Computed values

## B₄N₃P in Amm2
vdW-DF2 results
transverse speed of sound in a polycrystal: 8.535 km/s
elastic Debye temperature: 1416 K

## Ga₃InN₄ in Pmm2
GGA-PBEsol results
shear modulus (Hill average): 88.58 GPa
Young's modulus (Hill average): 226.7 GPa
Poisson's ratio (Hill average): 0.280
Vickers hardness (empirical estimate): 13.38 GPa
longitudinal speed of sound in a polycrystal: 6.720 km/s

## AlCuS₂ in R3̄m
r²SCAN results
formation energy: -0.85 eV per atom

## MoNb₂Se₈Ta in Pmm2
rev-vdW-DF2 results
volume: 21.7 Å³ per atom

## C₁₂H₆Se₆ in C2/c, under an applied pressure of 2 GPa
r²SCAN+D3(BJ) results
lowest optical phonon at the zone centre (negative if imaginary): 47.90 cm⁻¹

## AlHfMg₂ in P4/mmm
HSEsol results
lowest optical phonon at the zone centre (negative if imaginary): 187.3 cm⁻¹

## La2WO6 in C2/m
mTASK results
calculated band gap: 2.69 eV

## Mo2Ir3Co3 in P-6m2
LDA (VWN) results
density of states within about 0.2 eV of the Fermi level: 0.870 states/eV per atom
spin polarisation near the Fermi level: 9.65 %
largest spin moment on one atom: 0.487 μB

## LaNbO₆Pb₂ in C2/m
r²SCAN results
median energy of the optical transitions: 6.227 eV

## Au₃CrPt₄ in I4/mmm
PBEsol+DMFT results
largest lasting moment of a d shell in the paramagnet: 3.656 μB
largest instantaneous moment of a d shell: 3.861 μB

## B1 CTa, -3.6% (111) biaxial strain, out-of-plane dimension fixed
HSE results
density of states within about 0.2 eV of the Fermi level: 0.236 states/eV per atom
mean Fermi velocity: 12.31 10⁵ m/s
energy relative to the unstrained cell: 81.29 meV/atom
mean in-plane stress, positive in tension: -35.60 GPa

## NaCa3Ta4N8 in R-3m, +1.5% uniaxial strain along [11-20], other dimensions held
r²SCAN results
density of states within about 0.4 eV of the Fermi level: 0.303 states/eV per atom
energy relative to the unstrained cell: 3.378 meV/atom
uniaxial stress, positive in tension: 6.187 GPa